First-principles data

Calculations on the reaction Sn(acac)2* + 2 F* → Sn vacancy + SnF2(acac)2(g) at a top Sn atom (originally bonded to 6 F) on SnF4(001) surface (cell area 1.65 nm²) with rev-vdW-DF2//r2SCAN+rVV10 (remark: not checked against measurements) yield a desorption energy of the etch product of 3.26 eV.
Calculations on a surface Al atom (bonded to 3 O, and to Cl of the adsorbate; 0.3 Å above the adsorbate-free surface's top heavy atom) beside intact adsorbed BCl3 on clean α-Al2O3(0001) (surface concentration Γ = 0.73 nm⁻²) with r2SCAN+rVV10 (remark: at best metastable, as a reacted form is lower; a bond of the surface opens) yield a bond length Al-O of 1.71 Å and a bond length Al-Cl (to the adsorbate) of 2.43 Å.